Computed values

At the DFT-r2SCAN level, 2H-SiC (P63mc) shows a total-energy difference E − E_Cm of -300.2 meV atom⁻¹.
At the PBE+SOC level, zinc-blende Si₀.₅Ge₀.₅ (remark: doubtful: it includes the strain energy of another functional's geometry) shows a total-energy difference E − E_Cm of 15.14 meV atom⁻¹.
At the PET-OMat-S+D3(BJ) (machine-learned potential) level, ordered ZnS₀.₅Se₀.₅ (R3m) shows a total-energy difference E − E_Cm of 6.46 meV atom⁻¹.
According to DFT-r2SCAN, ordered Mg₀.₅Zn₀.₅O (P3m1) (remark: doubtful: it includes the strain energy of another functional's geometry) has a total-energy difference E − E_Cm of -0.70 meV atom⁻¹.
According to MACE-MPA-0 (machine-learned potential), ilmenite-type ZnSnO₃ (R-3) has a total-energy difference E − E_Cm of -130.9 meV atom⁻¹.
According to MEAM (force field), B2 CuZr has a total-energy difference E − E_Cm of 34.73 meV atom⁻¹.
At the DFT (LDA) level, MgZn2O3 (P-3m1) (remark: doubtful: it includes the strain energy of another functional's geometry) shows a total-energy difference E − E_Cm of 23.11 meV atom⁻¹.
According to non-SCC DFTB (tight binding), SiO₂ (I4₁/amd) has a total-energy difference E − E_Cm of 312.1 meV atom⁻¹.
According to DFT-r2SCAN, B-Ta2O5 (C2/c) has a total-energy difference E − E_Cm of -57.46 meV atom⁻¹.
According to PET-MAD-S 1.6 (machine-learned potential), CuAu-ordered In₀.₅Ga₀.₅Sb has a total-energy difference E − E_Cm of -228.4 meV atom⁻¹.
At the DFT-r2SCAN level, B2 CoAl (remark: doubtful: it includes the strain energy of another functional's geometry) shows a total-energy difference E − E_Cm of -259.2 meV atom⁻¹.
At the DFT (LDA) level, SnSi₂ (Fm-3m) (remark: doubtful: it includes the strain energy of another functional's geometry) shows a total-energy difference E − E_Cm of 559.6 meV atom⁻¹.